Computed values

According to DFT-r2SCAN, F occupying the oxygen site in a-InGaZnO₄ (defect charge +1, fluoride anion with Ga–F and Zn–F bonds of 1.87 and 2.02 Å, respectively) (remark: a learned potential made the glass) has a highest harmonic wavenumber of the defect's atoms, with the host held of 444 cm-1 and a Bader charge of that F of -0.77 e. At the DFT-r2SCAN level, O_i defect in amorphous In-Ga oxide, cation ratio In:Ga = 1:5 (charge -2, as an oxide ion, with O bonded to Ga at 1.86 Å, Ga at 1.96 Å, Ga at 1.99 Å) (remark: a learned potential made the glass) shows a highest harmonic wavenumber of the defect's atoms, with the host held of 640 cm-1 and a Bader charge of that O of -1.34 e. At the DFT-r2SCAN level, F interstitial in amorphous In₂O₃ (charge -1, as a fluoride ion, with F bonded to In at 2.24 Å, In at 2.40 Å, In at 2.41 Å, In at 2.58 Å) (remark: a learned potential made the glass) shows a highest harmonic wavenumber of the defect's atoms, with the host held of 306 cm-1 and a Bader charge of that F of -0.82 e. According to DFT-r2SCAN, fluorine incorporated in place of oxygen in an amorphous oxide of In, Ga and Zn in the atomic ratio 1:3:2 (fluorine incorporated as fluoride, binding gallium at 1.81 Å and two zinc atoms at 2.10 and 2.37 Å, defect charge +1) (remark: a learned potential made the glass) has a highest harmonic wavenumber of the defect's atoms, with the host held of 557 cm-1 and a Bader charge of that F of -0.79 e.